Simulation summary

Q: What does r2SCAN + T-matrix give for vanadium incorporated on the C sublattice in 3C-carborundum (space group F4̄3m) (q = +3, V displaced from the lattice site on relaxation, similar to a vacancy–interstitial complex) (remark: not checked against measurements; the defect's scattering is probably a little low; a weak resonance can come from the cell's size)?
A: The resonant phonon-scattering frequency is 4.5 THz.